Simulation summary

Within MACE-MPA-0 (machine-learned potential), ordered HfTi2Si0.5Ge0.5O8 (I222, no. 23) is found to have a speed of sound (shear waves, polycrystal) of 3.313 km/s and a Debye characteristic temperature from elastic data of 486.6 K.